| crystal | symmetry | method | result |
|---|---|---|---|
| Mo6 Nb2 W1 | C2/m | DFT (r2SCAN) | interband part of Im ε(ω) at a photon energy of 3 eV 21; interband part of Im ε(ω) at a photon energy of 5 eV 22 |
| Cd1 In1 Rh2 | Fm-3m | DFT (r2SCAN) | interband part of Im ε(ω) at a photon energy of 0.5 eV 14; interband part of Im ε(ω) at a photon energy of 0.75 eV 17; interband part of Im ε(ω) at a photon energy of 1 eV 19; interband part of Im ε(ω) at a photon energy of 1.25 eV 22; interband part of Im ε(ω) at a photon energy of 1.5 eV 21; interband part of Im ε(ω) at a photon energy of 2 eV 19 |
| La4 P1 Pt1 Se2 | P2/m | r²SCAN+rVV10 | interband part of Im ε(ω) at a photon energy of 3 eV 4.8; interband part of Im ε(ω) at a photon energy of 5 eV 6.8 |
| Cu9 Mn3 Nd2 P7 | P-6 | DFT (r2SCAN) | interband part of Im ε(ω) at a photon energy of 0.5 eV 16; interband part of Im ε(ω) at a photon energy of 0.75 eV 13; interband part of Im ε(ω) at a photon energy of 1 eV 17; interband part of Im ε(ω) at a photon energy of 1.25 eV 21; interband part of Im ε(ω) at a photon energy of 1.5 eV 24; interband part of Im ε(ω) at a photon energy of 2 eV 21 |
| Ni3Zn2Ge | P-3m1 | DFT (r2SCAN) | interband part of Im ε(ω) at a photon energy of 0.5 eV 28; interband part of Im ε(ω) at a photon energy of 0.75 eV 12; interband part of Im ε(ω) at a photon energy of 1 eV 7.3; interband part of Im ε(ω) at a photon energy of 1.25 eV 8.1; interband part of Im ε(ω) at a photon energy of 1.5 eV 10; interband part of Im ε(ω) at a photon energy of 2 eV 10 |
| Ca1 Ga2 Pt2 Y1 | P-3m1 | DFT (r2SCAN) | interband part of Im ε(ω) at a photon energy of 0.5 eV 67; interband part of Im ε(ω) at a photon energy of 0.75 eV 28; interband part of Im ε(ω) at a photon energy of 1 eV 24; interband part of Im ε(ω) at a photon energy of 1.25 eV 22; interband part of Im ε(ω) at a photon energy of 1.5 eV 14; interband part of Im ε(ω) at a photon energy of 2 eV 8.0 |
| PdPtZn6 | P4/mmm | DFT (r2SCAN) | interband part of Im ε(ω) at a photon energy of 3 eV 8.9; interband part of Im ε(ω) at a photon energy of 5 eV 7.0 |
| Cu5 Pd1 Zn6 | Cmmm | DFT (r2SCAN) | interband part of Im ε(ω) at a photon energy of 3 eV 9.6; interband part of Im ε(ω) at a photon energy of 5 eV 5.9 |
| LaTaNbGe2 | I-4m2 | DFT (r2SCAN) | interband part of Im ε(ω) at a photon energy of 3 eV 17; interband part of Im ε(ω) at a photon energy of 5 eV 9.0 |
| Ti3Rh5 | Cmmm | DFT (r2SCAN) | interband part of Im ε(ω) at a photon energy of 3 eV 32; interband part of Im ε(ω) at a photon energy of 5 eV 10 |
| C2 Sn1 Ti4 | R-3m | DFT (r2SCAN) | interband part of Im ε(ω) at a photon energy of 3 eV 17; interband part of Im ε(ω) at a photon energy of 5 eV 8.8 |
| YRuP | Pnma | DFT (r2SCAN) | interband part of Im ε(ω) at a photon energy of 0.5 eV 20; interband part of Im ε(ω) at a photon energy of 0.75 eV 29; interband part of Im ε(ω) at a photon energy of 1 eV 33; interband part of Im ε(ω) at a photon energy of 1.25 eV 25; interband part of Im ε(ω) at a photon energy of 1.5 eV 22; interband part of Im ε(ω) at a photon energy of 2 eV 13 |
| fcc Nd | - | DFT (r2SCAN) | interband part of Im ε(ω) at a photon energy of 0.5 eV 33; interband part of Im ε(ω) at a photon energy of 0.75 eV 45; interband part of Im ε(ω) at a photon energy of 1 eV 48; interband part of Im ε(ω) at a photon energy of 1.25 eV 43; interband part of Im ε(ω) at a photon energy of 1.5 eV 27; interband part of Im ε(ω) at a photon energy of 2 eV 17 |
| Bi1 Sb1 | R3m | r²SCAN+rVV10 | interband part of Im ε(ω) at a photon energy of 3 eV 9.5; interband part of Im ε(ω) at a photon energy of 5 eV 3.5 |
| ScPd2Bi | Fm-3m | DFT (r2SCAN) | interband part of Im ε(ω) at a photon energy of 3 eV 13; interband part of Im ε(ω) at a photon energy of 5 eV 9.8 |
| Ir6 Sc1 Ta1 | P4/mmm | DFT (r2SCAN) | interband part of Im ε(ω) at a photon energy of 0.5 eV 50; interband part of Im ε(ω) at a photon energy of 0.75 eV 31; interband part of Im ε(ω) at a photon energy of 1 eV 32; interband part of Im ε(ω) at a photon energy of 1.25 eV 42; interband part of Im ε(ω) at a photon energy of 1.5 eV 24; interband part of Im ε(ω) at a photon energy of 2 eV 22 |
| Sc3Pt2 | R-3 | DFT (r2SCAN) | interband part of Im ε(ω) at a photon energy of 0.5 eV 91; interband part of Im ε(ω) at a photon energy of 0.75 eV 54; interband part of Im ε(ω) at a photon energy of 1 eV 40; interband part of Im ε(ω) at a photon energy of 1.25 eV 29; interband part of Im ε(ω) at a photon energy of 1.5 eV 24; interband part of Im ε(ω) at a photon energy of 2 eV 16 |
| YNi4Cu8 | I4/mmm | DFT (r2SCAN) | interband part of Im ε(ω) at a photon energy of 3 eV 13; interband part of Im ε(ω) at a photon energy of 5 eV 6.2 |
| Cu8 In3 Mg1 | R3m | DFT (r2SCAN) | interband part of Im ε(ω) at a photon energy of 3 eV 9.5; interband part of Im ε(ω) at a photon energy of 5 eV 5.4 |
| As1 Fe1 Ni1 | P4/nmm | DFT (r2SCAN) | interband part of Im ε(ω) at a photon energy of 0.5 eV 44; interband part of Im ε(ω) at a photon energy of 0.75 eV 29; interband part of Im ε(ω) at a photon energy of 1 eV 18; interband part of Im ε(ω) at a photon energy of 1.25 eV 15; interband part of Im ε(ω) at a photon energy of 1.5 eV 17; interband part of Im ε(ω) at a photon energy of 2 eV 21 |
| Au1 Mg6 Rh2 | P-3m1 | DFT (r2SCAN) | interband part of Im ε(ω) at a photon energy of 0.5 eV 82; interband part of Im ε(ω) at a photon energy of 0.75 eV 52; interband part of Im ε(ω) at a photon energy of 1 eV 25; interband part of Im ε(ω) at a photon energy of 1.25 eV 16; interband part of Im ε(ω) at a photon energy of 1.5 eV 13; interband part of Im ε(ω) at a photon energy of 2 eV 14 |
| B2 Mg1 Ru2 | P4/mbm | DFT (r2SCAN) | interband part of Im ε(ω) at a photon energy of 3 eV 8.7; interband part of Im ε(ω) at a photon energy of 5 eV 7.8 |
| Cu1 Rh2 Ta1 | P4/mmm | DFT (r2SCAN) | interband part of Im ε(ω) at a photon energy of 3 eV 34; interband part of Im ε(ω) at a photon energy of 5 eV 10 |
| Ca1 Ni1 Pa1 S4 | P21/m | DFT (r2SCAN) | interband part of Im ε(ω) at a photon energy of 0.5 eV 0.87; interband part of Im ε(ω) at a photon energy of 0.75 eV 6.7; interband part of Im ε(ω) at a photon energy of 1 eV 9.1; interband part of Im ε(ω) at a photon energy of 1.25 eV 9.6; interband part of Im ε(ω) at a photon energy of 1.5 eV 11; interband part of Im ε(ω) at a photon energy of 2 eV 10 |